Simulation summary

crystal, functional, remark, result
"R-3c Al2O3(0001) on R3m MoS2(0001), fit 2", r²SCAN+rVV10, -, ideal work of separation 0.465 J/m2; shortest film–substrate distance 2.68 angstrom; interface dipole barrier 0.384 eV
I41/amd Sn(100) on Pbcn FeAl3Si2(100), r²SCAN+rVV10, -, ideal work of separation 1.24 J/m2; shortest film–substrate distance 2.72 angstrom; contact potential difference -0.580 eV
Mg2Sn(110)/Si(110) interface, r²SCAN+rVV10, -, ideal work of separation 1.53 J/m2; shortest film–substrate distance 2.59 angstrom; interface dipole barrier -1.13 eV
Li(110)/MgO(100) interface, r²SCAN+rVV10, this method failed a lab check: work of separation, ideal work of separation 0.888 J/m2
CoAl(110) on LiCl(001) (rock salt structure), r²SCAN+rVV10, this method failed a lab check: a work of adhesion's change between two substrates, ideal work of separation 0.260 J/m2; work of adhesion (limited to the metal's work of cohesion) 0.257 J/m2; contact angle 155 degrees
CoSi2(110)/IrO2(110) interface, r²SCAN+rVV10, -, ideal work of separation 3.05 J/m2; shortest film–substrate distance 1.78 angstrom; contact potential difference -0.993 eV
Fm-3m Na2Se(111) on P63/mmc Li3P(0001), r²SCAN+rVV10, -, ideal work of separation 0.481 J/m2; shortest film–substrate distance 2.50 angstrom; interface dipole barrier -0.199 eV
Fm-3m NbC(100) on P63/mmc Zr(10-10), r²SCAN+rVV10, -, ideal work of separation 3.79 J/m2; shortest film–substrate distance 2.22 angstrom; contact potential difference -0.0454 eV
Ca3WO6(001)/CaS(100) interface, r²SCAN+rVV10, -, ideal work of separation 1.58 J/m2; shortest film–substrate distance 2.25 angstrom; interface dipole barrier -1.21 eV
"In(101)/ZrRh3(100) interface, coincidence cell 2", r²SCAN+rVV10, -, ideal work of separation 3.54 J/m2; shortest film–substrate distance 2.63 angstrom; contact potential difference -0.757 eV
InP(110)/Ag3PO4(110) interface, r²SCAN+rVV10, -, ideal work of separation 1.19 J/m2; shortest film–substrate distance 2.20 angstrom; interface dipole barrier 0.395 eV
LaOF(100)/cubic HfO2(110) interface, r²SCAN+rVV10, -, ideal work of separation 1.43 J/m2; shortest film–substrate distance 2.10 angstrom; interface dipole barrier -1.58 eV